Calculated properties

| formula | case | method | remark | segregation energy from an interstitial site in bulk IrAl (negative if bound) [eV] |
|---|---|---|---|---|
| IrAl(110) / SiO2(0001) α-quartz (O-terminated) coincidence interface containing interstitial B | most stable interstitial site, one solute atom per 1.27 nm², matched at 10:6 surface cells, rotated by 0°, SiO2 strained by 1.4% and -0.6% | r²SCAN | not checked against measurements; an idealized interface, with no sites tried inside the SiO2; the partner has distorted; the host has moments that may be an artifact | -5.89 |